Computed values

- HgIn2S4 [I-4]: DFT-PBEsol density 5.246 g/cm³, mean distance to the nearest neighbour 2.486 Å, lattice constant a 5.647 Å, lattice constant c 11.09 Å, mean distance from the S site to its 3 nearest neighbours 2.502 Å [observed: HgIn2S4 (spinel, Fd-3m): density = 5.79 g/cm³]
- SnTiBr6 [Fm-3m]: DFT-r2SCAN density 3.351 g/cm³, mean distance to the nearest neighbour 2.565 Å, lattice constant a 10.86 Å, mean distance from the Br site to its first shell of neighbours 2.515 Å
- Mg2LaWO6 [R3]: DFT-r2SCAN density 6.613 g/cm³, mean distance to the nearest neighbour 2.034 Å, lattice constant a 5.408 Å, lattice constant c 13.90 Å, mean distance from the La site to its 6 nearest neighbours 2.503 Å
- Cu4Al [P213], (110) biaxial strain, ε = -1%: DFT-r2SCAN density 7.733 g/cm³, mean distance to the nearest neighbour 2.434 Å, shortest distance from Al to its first shell of neighbours 2.343 Å, longest distance from Al to its first shell of neighbours 2.677 Å, strain normal to the (110) plane 0.926 %
- In2Al5P5Sb2 [R3m]: DFT-r2SCAN density 3.710 g/cm³, mean distance to the nearest neighbour 2.462 Å, lattice constant a 4.096 Å, lattice constant c 70.52 Å, mean distance from the Sb site to its 4 nearest neighbours 2.602 Å
- Ti5Pt [C2/m]: DFT-PBEsol density 7.563 g/cm³, mean distance to the nearest neighbour 2.704 Å, lattice constant a 10.01 Å, lattice constant b 3.104 Å, lattice constant c 6.521 Å, β of the conventional cell 109.7 °
- Fe3GeO4 [I-42m]: DFT-r2SCAN (remark: not the ground state) density 4.941 g/cm³, mean distance to the nearest neighbour 1.994 Å, lattice constant a 4.619 Å, lattice constant c 9.581 Å, mean distance from the Fe site to its 4 nearest neighbours 1.960 Å
- AuPAs [P213]: DFT-r2SCAN density 8.804 g/cm³, mean distance to the nearest neighbour 2.381 Å, lattice constant a 6.114 Å, mean distance from the P site to its 4 nearest neighbours 2.466 Å
- barium sulfide [P63mc]: DFT-r2SCAN density 3.622 g/cm³, mean distance to the nearest neighbour 3.072 Å, lattice constant a 5.320 Å, lattice constant c 12.68 Å, mean distance from the S site to its first shell of neighbours 3.097 Å [observed: BaS (Fm-3m): density = 4.25 g/cm³]
- Mg2ZnAl [P21/m], P21/m order with 100% unlike pairs: DFT-r2SCAN density 3.151 g/cm³, mean distance to the nearest neighbour 2.709 Å
- ZrTi2V6 [C2/m]: DFT-PBEsol density 6.208 g/cm³, mean distance to the nearest neighbour 2.526 Å, lattice constant a 9.342 Å, lattice constant b 4.359 Å, lattice constant c 6.711 Å, β of the conventional cell 105.3 °
- WMo2TaO8 [P2/m]: DFT-r2SCAN density 8.418 g/cm³, mean distance to the nearest neighbour 1.982 Å, lattice constant a 4.944 Å, lattice constant b 2.769 Å, lattice constant c 9.867 Å, β of the conventional cell 90.02 °
- Pb3Mg3S2Se4 [Cm]: DFT-r2SCAN density 4.902 g/cm³, mean distance to the nearest neighbour 2.592 Å, lattice constant a 15.89 Å, lattice constant b 4.259 Å, lattice constant c 10.76 Å, β of the conventional cell 91.59 °
- MgCdZn4Se6 [Cm]: DFT-HSE06 density 4.904 g/cm³, mean distance to the nearest neighbour 2.495 Å, lattice constant a 7.125 Å, lattice constant b 12.35 Å, lattice constant c 6.713 Å, β of the conventional cell 90.03 °
- Co3Ni5Sn4 [P3m1]: DFT-r2SCAN density 9.514 g/cm³, mean distance to the nearest neighbour 2.506 Å, lattice constant a 4.275 Å, lattice constant c 10.42 Å, mean distance from the Sn site to its 11 nearest neighbours 2.669 Å
- Mg7P3 [P63mc]: DFT-r2SCAN density 2.224 g/cm³, mean distance to the nearest neighbour 2.631 Å, lattice constant a 8.933 Å, lattice constant c 5.683 Å, mean distance from the Mg site to its first shell of neighbours 2.654 Å